Simulation summary

Task: estimate the DFT-r2SCAN result for LiSr2InGe2 (No. 62).
Answer: ε″ (interband, 0.5 eV) 2.4, ε″ (interband, 0.75 eV) 3.8, ε″ (interband, 1 eV) 5.3, ε″ (interband, 1.25 eV) 9.8, ε″ (interband, 1.5 eV) 15 and ε″ (interband, 2 eV) 25

Task: estimate the DFT-r2SCAN result for ErRhIn (No. 189).
Answer: lightness in the CIE L*a*b* color space 74, color coordinate a* 3, CIELAB b* -6 and chroma C* 7

Task: estimate the DFT-r2SCAN result for Y2Co5Zn5 (No. 47).
Answer: Y 4d orbital occupancy per atom 2.6, occupied Y 4d band center relative to the Fermi level -2.58 eV, Co 3d orbital occupancy per atom 7.9, occupied Co 3d band center relative to the Fermi level -2.30 eV, Zn 3d orbital occupancy per atom 9.9 and occupied Zn 3d band center relative to the Fermi level -7.60 eV

Q: What does DFT-r2SCAN give for ScRu2Sn (No. 123)?
A: The Sn 5p orbital occupancy per atom is 2.7 and the occupied Sn 5p band center relative to the Fermi level is -3.63 eV.

Task: estimate the r2SCAN+rVV10 result for Na4CeAc3S8 (R-3m).
Answer: ab-plane effective electron mass 9.2 m₀ and conduction-band effective mass along c 48 m₀

Task: estimate the r2SCAN+rVV10 result for C17H11N5O2 (No. 2).
Answer: energy separation ΔE to the next valence band 0.20 eV

Task: estimate the DFT-r2SCAN result for CaEu2MoO6 (No. 14).
Answer: ρλ along the worst axis 367 ×10⁻¹⁶ Ω m² and current spin polarization 100 %

Q: What does r2SCAN+rVV10 give for K2AgSnCl8 (No. 2)?
A: The energy offset ΔE to the next same-spin valence band is 0.21 eV.